Calculations on Ta(CH<sub>3</sub>O)<sub>5</sub> adsorbed on aluminum-terminated Al<sub>3</sub>Ta(110) after deposition of 17.2 at./nm² of aluminum (surface cell area 1.86 nm²) with RPBE//rev-vdW-DF2 (remark: the same calculation in rev-vdW-DF2 missed its lab check on clean surfaces; an adsorbed state may be short-lived) yield a change in adsorbate binding energy from the clean surface (positive = weakened, negative = strengthened) of 1.23 eV.

Calculations on a surface Ni atom (bonded to 4 Si, and to Cl of the adsorbate; 0.2 Å above the adsorbate-free surface's top heavy atom) beside reacted SiHCl3 (split into Cl2HSi (on Ni and Si) and Cl (on Si)) on bare NiSi (010) substrate (Pnma axes, b < a, c) (surface coverage 0.89 nm⁻²) with r²SCAN ΔSCF on r²SCAN+rVV10 geometries (remark: its lab check passed, but had no case like this; the thin slab distorts; the surface is metastable, as it has a lower form; its calibration, in a metal, may not carry over; other products may be lower) yield a Ni 2p3/2 core-level binding energy relative to E<sub>F</sub> (calibrated against one experimental peak) of 852.83 eV.

Calculations on the gas-phase protolysis Mo(CH2CHCH2)Cp(CO)2 + N2H4 → Mo(NH2NH)Cp(CO)2 + CH3CHCH2 with ωB97M-V//ωB97X-D3(BJ) (remark: this method missed its lab check on activation energies) yield a ΔH‡ (298 K, singlet path, vs. separated reactants) of 113.8 kJ mol⁻¹.

With scalar-relativistic r²SCAN, we obtain for an isolated Si⁰–Cu⁰ atom pair (lowest-energy state found, ratio of the interatomic potential to the unscreened nuclear repulsion) (remark: not checked against measurements) a screening function at an interatomic distance of 0.2 Å of 0.265, a screening function at an interatomic distance of 0.25 Å of 0.209, a screening function at an interatomic distance of 0.3 Å of 0.164, a screening function at an interatomic distance of 0.35 Å of 0.129, a screening function at an interatomic distance of 0.4 Å of 0.103 and a screening function at an interatomic distance of 0.45 Å of 0.0827.

With DD-RSH-CAM, we obtain for Pb<sub>In</sub> in IGZO [R3m] (remark: this method missed its lab check) a maximum stable charge state of 1 e and a q<sub>min</sub> (lowest stable charge state) of -1 e.

Calculations on RhTe2 [Pa-3] (r2SCAN structure) with r²SCAN + spin-orbit coupling + Boltzmann transport with a constant mean free path (remark: not checked against measurements) yield a three-axis-averaged transverse orbital Δρ/ρ(0) at Bℓ = 100 T nm (ℓ the mean free path) of 2.3 %, a three-axis-averaged transverse orbital Δρ/ρ(0) at Bℓ = 1000 T nm (ℓ the mean free path) of 54 %, an orbital Δρ<sub>∥</sub>/ρ<sub>0</sub> averaged over three axes at Bℓ = 100 T·nm of 0.68 % and an orbital Δρ<sub>∥</sub>/ρ<sub>0</sub> averaged over three axes at Bℓ = 1000 T·nm of 16 %.

With hybrid DFT (HSE06), we obtain for nitrogen substituting for oxygen in amorphous indium zinc oxide with In:Zn = 2:1 (on a fourfold-coordinated O site with In (2.09, 2.22, 2.25 Å) and Zn (2.47 Å) neighbors in the pristine host) (remark: a learned potential made the glass; not checked against measurements, and a related check on crystals missed; the RPA puts such levels lower in energy; one site in one model; includes a lasting rearrangement of the glass) a (+/-) charge transition level below the CBM of -0.06 eV.

Calculations on C<sub>i</sub> in platinum [Fm-3m] (lowest-energy site, C coordinated by 4 Pt, relative to C in diamond) with DFT (r2SCAN) (remark: this method missed its lab check on heats of solution; run without spin, though r2SCAN would give the crystal moments) yield an energy of solution ΔE<sub>sol</sub> (ZPE not included) of 1.61 eV.

Calculations on the Ba<sub>3</sub>Hf<sub>2</sub>O<sub>7</sub> member of the Ruddlesden-Popper homologous series (stress-free, space group I4/mmm, the ideal Ruddlesden-Popper cell's axes a ≤ b, single domain at 0 K and fixed strain) with DFT-LDA yield a static relative permittivity along the a axis of 39.8, an ε<sub>b</sub>(0) of 39.8 and a static k value in the c direction of 22.3.

Calculations on trimethylaluminium adsorbed on a full inhibitor layer of butanethiol (bound by BuSH → C4H9* + S* + ½ H2; 2.7 per nm²), less one molecule per cell, on pristine W(110) (1.48 nm² surface unit cell, gas-phase pressure of 10 Pa) with transition-state theory on optB88-vdW//r²SCAN+rVV10 (remark: not checked against measurements; with estimated vibrations) yield a base-10 logarithm of the equilibrium fractional coverage of the intact adsorbate at 250 °C, without reactions of -0.2.

Calculations on the reaction Ru(cod)* → Ru(cyclo[CCH2CH2CHCHCH2CH2CH])* + H* on Ru(0001) (cod: 1,5-cyclooctadiene) with harmonic transition-state theory on rev-vdW-DF2 (remark: this method missed its lab check on barriers) yield a base-10 logarithm of the forward reaction rate constant in s⁻¹ at 200 °C of 11.7, a base-10 logarithm of the forward reaction rate constant in s⁻¹ at 300 °C of 11.9, a base-10 logarithm of the forward reaction rate constant in s⁻¹ at 400 °C of 12.0 and a log10 of the backward rate constant in site⁻¹ s⁻¹ at 300 °C and unit coverages of 7.0.

Calculations on the reaction Hf(NEtMe)4 → Hf(NEtMe)3* + NEtMe* (Hf(NEtMe)4 = tetrakis(ethylmethylamido)hafnium) on clean, unfunctionalized surface of amorphous HfO<sub>2</sub> (1.19 nm² supercell) with rev-vdW-DF2//r²SCAN+rVV10 (remark: not checked against measurements; one patch of a glass that a learned potential made) yield a reaction energy with the products still adsorbed and the surface annealed, referenced to the separated reactants of -3.83 eV.

Calculations on the reaction AlBr3* → Al vacancy + AlBr3(g) at a top Al atom (originally bonded to 3 O and 3 F) on fluorinated α-Al2O3(0001), with 15.3 F per nm² (1.37 nm² cell) with ωB97M-V//r²SCAN+rVV10 (remark: not checked against measurements) yield an E<sub>des</sub>(etch product) of 1.08 eV.

With rev-vdW-DF2, we obtain for the reaction BHF2* → BHF* + F* on Mo(110) (remark: not checked against measurements) a surface reaction energy ΔE, each adsorbate in its own cell of -0.25 eV.

Calculations on the aqueous cleavage of the Si-O bond of Si(OH)2-O in the ring Si(OH)2O(Si(OH)2O) (a cluster model of strained SiO2) by F⁻ (microsolvated by 3 extra waters, 1 mol/L etchant, associative route) with r²SCAN-D4/SMD//B3LYP-D4 (remark: this method missed its lab check) yield a Gibbs free energy of the reactant complex relative to the separated reactants at 25 °C of -10.4 kJ mol⁻¹, a Gibbs energy of activation Δ‡G for TS1 measured from the isolated reactants (formation of the Si-F bond, 25 °C) of 12.2 kJ mol⁻¹, a ΔG(separated reactants → intermediate adduct) at 25 °C of -45.5 kJ mol⁻¹, a Gibbs free energy change ΔG on going from the separated reactants to the second TS (Si–O scission) at 25 °C of -40.1 kJ mol⁻¹ and a relative free energy of the product complex (PC) at 25 °C, with the sum of the isolated reactants set to zero of -82.7 kJ mol⁻¹.

Calculations on the etch step (*Ge)GeF3 + HF(g) + HF(g) → *GeH + GeF4(g) + HF(g) (HF breaking the last Ge-Ge back bond, with a second HF as the proton's relay; once the site has reacted with 2 HF) on H-Ge(100) surface (2×1, 1 H on each dimer atom) (1.28 nm² surface cell) with HSE06-D3(BJ)//r²SCAN+rVV10 (remark: its k-points omit Γ, so the gap may be too wide; may include the relief of strain in an etched pit; other bonds change too) yield a calculated HOMO–LUMO gap of the thin slab after the step (including surface states, any gaseous product removed) of 1.72 eV, a highest occupied energy level of the slab relative to vacuum after the reaction step and removal of any gaseous product of -4.98 eV and a vacuum-referenced energy of the slab's lowest unoccupied state after reaction and desorption of any volatile product of -3.25 eV.

With r²SCAN-D4//ωB97X-D3(BJ), we obtain for the gas-phase ion-pair formation e⁻ + VCl3(OEt) → VCl2(OEt)⁺ + Cl⁻ + e⁻ (remark: not checked against measurements) a 0 K thermochemical limit for the reaction of 7.93 eV.

Calculations on interfacial O at coincident Mo(110)/TiN(001) (most favourable interstitial site, a single solute atom per 0.84 nm², 12:10 in-plane cell ratio, misoriented by 26.2°, TiN strained -1.9%/-4.1%) with DFT (r2SCAN) (remark: not checked against measurements; an idealized interface, with no sites tried inside the TiN) yield an energy change on moving the solute from an interstitial site in bulk Mo to the segregation site of -2.72 eV.

Calculations on the initial uptake of MoCl5 after the inhibitor trimethylamine (100 Pa; a layer with a one-molecule gap in each cell wherever it stays) on bare W(110) against amorphous Si<sub>3</sub>N<sub>4</sub> having 4.3 NH<sub>2</sub> and 4.3 NH sites per nm² (under 10 Pa of precursor) with transition-state theory on optB88-vdW//r²SCAN+rVV10 (no better than guessing on published processes) (remark: r2SCAN+rVV10 missed its lab check on sticking probabilities; first steps on ideal surfaces, not a film's selectivity; one patch of a glass that a learned potential made; the slab has a lower form; this approach missed its lab check on selectivity; uptake on Si3N4 may be too high; uptake on W(110) is rough) yield a log10 of the uptake rate ratio of W(110) to Si<sub>3</sub>N<sub>4</sub> at 250 °C of 0.0, a log10 of the uptake rate ratio of W(110) to Si<sub>3</sub>N<sub>4</sub> at 400 °C of 0.0 and a log10 of the uptake rate ratio of W(110) to Si<sub>3</sub>N<sub>4</sub> at 550 °C of 0.4.

With PBE0-D3(BJ)//ωB97X-D3(BJ), we obtain for the gas-phase dissociative ionization e⁻ + Si(NH2)(NMe2)3 → Si(NMe2)3 + NH2⁺ + 2 e⁻ (remark: not checked against measurements) a 0 K thermochemical limit for the reaction of 15.63 eV.

Calculations on a bilayer of H-WSTe (Te-W-S from the bottom) on MoSe2 midway between AbA BcB and AbA CaC stacking (sites lettered from the bottom, anions in capitals, strained to a common lattice) with optB86b-vdW (remark: not checked against measurements; sensitive to the choice of valence shells) yield a total energy referenced to the AbA BcB-stacked structure of 11.25 meV per unit cell and a vertical distance between the nearest atomic planes of adjacent layers of 3.485 Å.

Calculations on a C atom (in C5H8O2; bonded to 2 C and O) of reacted acetylacetone (enol) (turned into C6H11O2 (with CH3 from the slab, on Si)) on α-cristobalite SiO2(101) with 4.9 Si-CH3 per nm² (coverage 0.61 per nm²) with r²SCAN ΔSCF on r²SCAN+rVV10 geometries (remark: its lab check passed, but had no case like this; other products may be lower) yield a BE(C 1s) relative to E<sub>vac</sub> of the surface prior to adsorption (single-line experimental calibration) of 291.07 eV.

Calculations on the reaction GaCl2* + F* → GaFCl2(g) at the added Ga atom (originally bonded to 6 F) on GaF<sub>3</sub>(01-12) with a single GaF<sub>3</sub> unit added (2.01 nm² surface cell) with ωB97M-V//r²SCAN+rVV10 (remark: not checked against measurements) yield an E<sub>des</sub>(etch product) of 2.50 eV.

Calculations on the C<sub>i</sub>-F<sub>i</sub> associate in 4H-carborundum [P6<sub>3</sub>mc] (4H polytype, charge -2, spin 1/2, about Cs symmetry, nucleus: C with 4 Si at 1.86 to 1.95 Å, 2.74 Å from the atom with the most spin, mean of 2 alike) with r²SCAN on HSE06 geometries (remark: in a test radical the isotropic part was over 25% off the all-electron value) yield an isotropic ¹³C hyperfine coupling constant of 12.3 MHz and a ¹³C anisotropic hyperfine parameter b (A∥ = a + 2b) of 1.54 MHz.